Simulation summary

cubic Ti [Pm-3n] by DFT-HSE06 -> magnetization M 1.02 Bohr magnetons per atom
rhombohedral CrP2Se6 [R3], ε_biax = -3% in the (0001) plane by DFT-HSE06 -> magnetization M 0.23 Bohr magnetons per atom
tetragonal MnGaSn [I4/mmm], FM state by WC -> magnetization M 0.72 Bohr magnetons per atom
rhombohedral CaRuPb2O6 [R-3], R-3 atomic arrangement with 57% mixed pairs by DFT-PBEsol -> magnetization M 0.14 Bohr magnetons per atom
tetragonal UPdSb2 [P4/nmm], ε_biax = +2% in the (001) plane by DFT (LDA) -> magnetization M 0.00 Bohr magnetons per atom
hexagonal VSe [P6_3/mmc] by HISS (remark: not the ground state) -> magnetization M 1.50 Bohr magnetons per atom
monoclinic C14H24N2NiO15P4 [C2/c], under 1.5 GPa pressure by M08-SO -> magnetization M 0.03 Bohr magnetons per atom
Mo3MnSn2C2 [P3m1], on the lattice of Mo3MnGa2C2 by DFT-PBEsol -> magnetization M 0.03 Bohr magnetons per atom
monoclinic Li2CoCrO4 [C2/m], +1.5% strain along the [001] axis, no transverse cell relaxation by WC -> magnetization M 0.00 Bohr magnetons per atom
trigonal AcCuTeO6 [P312] by DFT-PBEsol -> magnetization M 0.22 Bohr magnetons per atom
cubic CoRhAl [F-43m] by SOGGA -> magnetization M 0.67 Bohr magnetons per atom
FePt3Ni8 [P2/m], +3% biaxial strain in the (100) plane by DFT-PBEsol -> magnetization M 0.74 Bohr magnetons per atom